DFT results

## HfN (Fm-3m), randomly placed Cl atoms on N sites, 12.0 per 100 lattice sites, or 24% of the N sites
r2SCAN on PBEsol geometries results
remark: the lattice partly rebuilt itself on relaxing; a cell changed shape, which a film might not allow; not fully relaxed
rough share of the projected density of states at the Fermi level (on Hf): 86 %
rough share of the projected density of states at the Fermi level (on N): 11 %
rough share of the projected density of states at the Fermi level (on Cl): 2 %

## tetragonal WSi2 (I4/mmm, no. 139), random distribution of interstitial hydrogen, defect-to-lattice-site ratio 3.2:100
r2SCAN on PBEsol geometries results
rough share of the projected density of states at the Fermi level (on W): 76 %
rough share of the projected density of states at the Fermi level (on Si): 24 %
rough share of the projected density of states at the Fermi level (on H): 0.0 %